First-principles data

tetragonal Zr2HfGeO8 [I-4, #82]; DFT (LDA); energy of mixing from ZrGeO4 and ZrHfO4 in the I41/a structure: -10.50 meV/atom